Computed values

1. perovskite-type SrTiO₃ in which barium replaces 1 of the strontium atoms and zirconium replaces 1 of the titanium atoms in 8 formula units, quasi-random site occupation (one cell), zero-stress geometry: PBEsol (remark: not checked against measurements) ΔEf w.r.t. 0.875 SrTiO₃ + 0.125 BaZrO₃ (both perovskite) 66.1 meV per formula unit
2. gas-phase ion-pair formation e⁻ + SbH2(OSiMe3) → SbH(OSiMe3)⁺ + H⁻ + e⁻: PBE0-D3(BJ)//ωB97X-D3(BJ) (remark: not checked against measurements) thermochemical threshold at 0 K 9.56 eV
3. surface reaction Ir(CH₂CHCH₂)₃_ads → Ir(CH₂CHCH₂)₂(CH₂CCH₂)_ads + H_ads on Ir(111) with 1.9 × 10¹⁴ cm⁻² of preadsorbed CH₂CHCH₂, slab area 1.61 × 10⁻¹⁴ cm² per cell: optB88-vdW//rev-vdW-DF2 (remark: the same calculation in rev-vdW-DF2 missed its lab check on clean surfaces' barriers; any barrier to entering the layer is left out) energy of the activated complex relative to the reactant in the gas phase -0.66 eV
4. reactant complex of the gas-phase addition WO2Cl2 + SiCl(CH3)3 → WO(Si(CH3)3(O))Cl3, singlet spin state: PBE0-D3(BJ)//ωB97X-D3(BJ) (remark: not checked against measurements) enthalpy relative to the separated reactants at 298 K -20.7 kJ mol⁻¹
5. amorphous oxide of In and Zn in the atomic ratio 1:1, O atom (bonded to 2 In and 2 Zn; 3.52 Å from the defect) at interstitial H (charge +1; as a hydroxyl; nearest metals Zn at 2.3 Å, Zn at 2.3 Å, Zn at 2.6 Å, In at 2.6 Å and In at 2.8 Å): HSE06 on r²SCAN geometries (remark: such values missed their lab check; a learned potential made the glass; the sign means little, as η is near 1) ¹⁷O NMR quadrupolar coupling parameter C_Q -1.94 MHz
6. H at an interstitial site in amorphous In-Sn oxide (In:Sn = 5:1 at. ratio), independent structural model 2 with 155 atoms: r2SCAN (remark: a learned potential made the glass; not checked against measurements; the RPA puts such levels lower in energy; corrected for the glass's own relaxation; the trap may ionise in a larger cell) trap depth below EC of the (+1/-1) level, with the energetically preferred site taken for each charge -1.32 eV
7. antipolar orthorhombic (Pbca) ZrO2 with Lu on 6.25% of the cation sites and compensating vacancies on 1.56% of the O sites, clamped to the polar phase's (111) plane at -2% biaxial strain, in its own lowest orientation, one quasi-random Zr30Lu2O63 cell: r2SCAN (remark: not checked against measurements) energy above the polar Pca2_1 film -8.8 meV per formula unit
8. zinc-blende GaP in F-43m, N on P's site next to a vacancy of P, charge +1, C1 symmetry, local vibrational mode: the 3rd highest of 3: r2SCAN change in harmonic vibrational frequency on ¹⁵N labelling of the ¹⁴N atom of the defect -12.5 cm-1